formula	system	theory	remark	zero-point part of the Gibbs energy barrier at 25 °C [kJ/mol]	thermal enthalpy part of the Gibbs energy barrier at 25 °C [kJ/mol]
the aqueous cleavage of the Si-O bond of Si(OH)F2-OSiH3 (a cluster model of SiO2) by HF with H3PO4	3 further explicit waters, etchant at 1 mol/L, its parts already together, associative path	ωB97M-V/SMD//B3LYP-D4	this method missed its lab check	9.4	-4.8